Computed values

[PBE+D3(BJ)] InBNP (No. 160): density = 5.135 g/cm³, mean distance to the nearest neighbour = 1.812 Å, lattice constant a = 3.362 Å, lattice constant c = 16.91 Å, mean distance from the In site to its 3 nearest neighbours = 2.145 Å
[PBE+D3(BJ)] WMo2TaSe8 (P-6m2): density = 8.171 g/cm³, mean distance to the nearest neighbour = 2.545 Å, lattice constant a = 3.315 Å, lattice constant c = 25.37 Å, mean distance from the Ta site to its 6 nearest neighbours = 2.574 Å